clean Ru(0001) vs. a-Si3N4 bearing 4.3 NH2/nm² and 4.3 NH/nm², initial uptake of bis(ethylcyclopentadienyl)ruthenium after the inhibitor butanoic acid (100 Pa; a layer with a one-molecule gap in each cell wherever it stays), precursor gas at 10 Pa by transition-state theory on optB88-vdW//r2SCAN+rVV10 (no better than guessing on published processes) (remark: r2SCAN+rVV10 missed its lab check on sticking probabilities; first steps on ideal surfaces, not a film's selectivity; one patch of a glass that a learned potential made; the slab has a lower form; this approach missed its lab check on selectivity; uptake on Ru(0001) is rough; uptake on Si3N4 may be too high) -> orders of magnitude by which uptake on Ru(0001) is faster than on Si3N4 at 150 °C 15.8